rhodium aluminide [Pm-3m], one S atom captured by the Al monovacancy by RPBE on rescaled r2SCAN geometries (remark: not checked against measurements; the small cell strains the interstitial, raising its energy) → log₁₀ cv for 50% S trapping at 100 °C (cv in vacancies per host atom) -43.2, log₁₀ cv for 50% S trapping at 400 °C (cv in vacancies per host atom) -24.3, log₁₀ cv for 50% S trapping at 800 °C (cv in vacancies per host atom) -15.6
tantalum mononitride [P-6m2], one S atom captured by the Ta monovacancy by r2SCAN+rVV10 on rescaled r2SCAN geometries (remark: not checked against measurements; the small cell strains the interstitial, raising its energy) → log₁₀ cv for 50% S trapping at 100 °C (cv in vacancies per host atom) -57.7, log₁₀ cv for 50% S trapping at 400 °C (cv in vacancies per host atom) -32.4, log₁₀ cv for 50% S trapping at 800 °C (cv in vacancies per host atom) -20.7